## Zr(NEtMe)4 adsorbed on Si(110), with one H on each top Si atom, 0.60 intact molecules per nm²
r2SCAN+rVV10 results
shortest nonbonded distance from adsorbate H to surface H: 2.17 Å
largest change in Zr-N bond length on adsorption: -0.017 Å

## loss of the cyclic CCHCHCHCHCH ligand from adsorbed Ru(cyclo-CCHCHCHCHCH) to the Ru(0001) surface, leaving Ru*
r2SCAN+rVV10//rev-vdW-DF2 results
remark: the same calculation in rev-vdW-DF2 missed its lab check
activation barrier from the adsorbed reactant: 0.43 eV

## gas-phase ion-pair dissociation e⁻ + SiH(OH) → Si(OH)⁺ + H⁻ + e⁻
B2GP-PLYP-D3(BJ)//ωB97X-D3(BJ) results
remark: not checked against measurements
thermochemical threshold energy at 0 K: 9.12 eV

## CF2 on mono-H-terminated Ge(100)-(2×1), both dimer atoms carrying one H each, 0.78 intact molecules per nm²
r2SCAN+rVV10 results
remark: at best metastable, as a reacted form is lower in r2SCAN+rVV10
net Bader charge on the adsorbate: -0.24 e
vacuum level shift on adsorption: 0.21 eV